Formula	Case	Functional	Remark	log10(A / s⁻¹) for the reaction from the adsorbed state at 250 °C	log10 of the first-order rate constant for reaction of the adsorbed species, in s⁻¹, at 250 °C
amorphous Si3N4, surface groups: 4.3 NH2/nm² + 4.3 NH/nm²	reaction [C4H7O2]* + HfCp(NMe2)3 → NMe2* + [C4H7O2]Hf(C5H5)(NMe2)2 (HfCp(NMe2)3 = (cyclopentadienyl)tris(dimethylamido)hafnium) at a full inhibitor layer of butanoic acid (bound by nPrCOOH + NH2* → C4H7O2* + NH3; 4.3 per nm²), 10 Pa gas pressure, 1.16 nm² cell	transition-state theory on r2SCAN+rVV10	not checked against measurements; from a constrained structure, not a true saddle; its edge-sharing tetrahedra may be unusually reactive; one patch of a glass that a learned potential made; the slab has a lower form; with estimated vibrations	11.0	-53.3
amorphous SiO2 surface with an OH density of 4.1 nm⁻²	reaction O-[C4H12NSi]* + HfI4 → O-HfI3* + [C4H12NSi]I at a full inhibitor layer of bis(dimethylamino)dimethylsilane (bound by SiMe2(NMe2)2 + H* → SiC4H12N* + C2H7N; 2.1 per nm²), 10 Pa gas pressure, 1.45 nm² cell	transition-state theory on r2SCAN+rVV10	not checked against measurements; one patch of a glass that a learned potential made; the slab has a lower form; with estimated vibrations	13.1	-3.7
pristine Ru(0001)	reaction Ru(cymene)(chd) → Ru(cymene)* + chd* (Ru(cymene)(chd) = (1,3-cyclohexadiene)(p-cymene)ruthenium) at a full inhibitor layer of acetylacetone (enol) (bound by Hacac → C5H7O2* + ½ H2; 2.5 per nm²), 10 Pa gas pressure, 1.57 nm² cell	transition-state theory on r2SCAN+rVV10	not checked against measurements; from a constrained structure, not a true saddle; its electronic state is in doubt; the inhibitors move aside, over an unknown barrier; with estimated vibrations	12.3	-21.9
pristine Cu(111)	reaction AlMe3 → AlMe2* + Me* (AlMe3 = trimethylaluminium), 10 Pa gas pressure, 0.88 nm² cell	transition-state theory on r2SCAN+rVV10	this method missed its lab check on sticking probabilities; a lower path may exist	12.7	11.1
bare W(110)	reaction [C2H6N]* + Hf(NEtMe)4 → NEtMe* + [C2H6N]Hf(NEtMe)3 (Hf(NEtMe)4 = tetrakis(ethylmethylamido)hafnium) at a full inhibitor layer of bis(dimethylamino)dimethylsilane (bound by SiMe2(NMe2)2 → SiC4H12N* + C2H6N*; 1.3 per nm²), 1.48 nm² cell, gas at 10 Pa	transition-state theory on r2SCAN+rVV10	not checked against measurements; from a constrained structure, not a true saddle; with estimated vibrations	9.4	-19.3